Simulation summary

reaction HfH(NH2)CpCl2* → HfH(NH2)Cl2* + (Cp)* on Hf/N-terminated HfN(100)
functional: rev-vdW-DF2
Hf-C bond length in the transition state (breaking bond): 2.94 angstrom
absolute value of the transition-state imaginary frequency, frozen slab: 50 cm^-1
Bader charge on the adsorbate in the transition state (net): -1.32 e
zero-point energy correction to the forward activation energy: -0.09 eV